Simulation summary

Compound  Space group  Case  Theory  Remark  Result
indium gallium zinc oxide (InGaZnO4)  P2/m  Ga on the Zn site next to an O interstitial (Ga_{Zn}–O_{i}), Ga and Zn ordered in rows, charge 0, spin 1/2, about C1 symmetry, nucleus: O with 2 Ga at 1.82 to 1.88 Å and 1 Zn at 2.05 Å, 2.42 Å from the atom with the most spin  r²SCAN on HSE06 geometries  this charge is never the stable one  eQV_zz/h at the ¹⁷O nucleus 4.03 MHz; spin density integrated over the atom's Voronoi cell 0.037 electrons
α-quartz SiO2(0001) with a geminal silanol density of 9.7 nm⁻²  -  etch step (*O)SiF3 + NH3(g) → *OH + SiF3(NH2)(g) (NH3 breaking the last Si-O back bond; once the site has reacted with 1 HF), simulation box with 1.44 nm² in-plane area  r²SCAN+rVV10  -  highest occupied level of the slab relative to the vacuum level before reaction -8.18 eV; lowest unoccupied level of the slab relative to the vacuum level before reaction -1.92 eV; E_HOMO of the reacted slab (E_vac = 0, any gas product removed) -8.01 eV; lowest unoccupied orbital energy ε_LUMO of the slab relative to E_vac (post-step, any volatile product removed) -1.91 eV
anatase-phase TiO2 with 2 Y substituted for Ti and 1 O atom removed in a cell of 8 formula units  -  lowest in energy of the arrangements tried, cell shape and volume relaxed, space group P1  r²SCAN+rVV10  not checked against measurements; the anatase cell is probably only metastable; the anatase cell is partly reconstructed  ECN of Y 6.4; maximum Y displacement from the ideal position 1.03 Å; maximum O displacement from the ideal position 1.55 Å
CHCN* fragmentation step giving CH* + CN* on an Mo(110) slab  -  -  optB88-vdW//rev-vdW-DF2  not checked against measurements  surface reaction energy ΔE, each adsorbate in its own cell -0.98 eV
interstitial F in a stack of orthorhombic Hf0.5Zr0.5O2 between TiN(111) electrodes with 5.6 more O per nm²  -  1.6 Å inside the electrode from interface 1, 6.3×10¹³ per cm²  GGA-PBEsol  one site in one model; the defect moves or rebonds away from this site; not checked against measurements  defect formation energy at the electrode Fermi level, referenced to F2 molecules -1.00 eV
reaction EtCpH* → (EtCp)* + H* on Si-terminated CoSi2(111)  -  EtCpH: 1-ethylcyclopentadiene  rev-vdW-DF2  this method missed its lab check  E_TS − E_IS, with the adsorbed reactant as initial state 0.82 eV; E_TS relative to the gas-phase reactant -0.36 eV
amorphous In-Zn-O with In:Zn = 1:5  -  O atom (bonded to 1 In and 3 Zn; 2.87 Å from the defect) at an O vacancy (charge 0; the missing O was bonded to 1 In and 3 Zn; nearest metals Zn at 1.6 Å, Zn at 1.7 Å, In at 2.2 Å, Zn at 2.6 Å and Zn at 3.1 Å)  r²SCAN  such values missed their lab check; a learned potential made the glass; the sign means little, as η is near 1  C_Q(¹⁷O) 2.77 MHz; electric-field-gradient (EFG) asymmetry η 0.93
non-crystalline Si3N4 with 4.3 surface NH2 and 4.3 surface NH per square nanometer  -  hexanethiol adsorbed, A = 1.16 nm², P = 10 Pa  transition-state theory on HSE06-D3(BJ)//r²SCAN+rVV10  not checked against measurements; one patch of a glass that a learned potential made; the slab has a lower form  log10 of the equilibrium fractional coverage by the intact molecule at 250 °C, ignoring reactions -4.7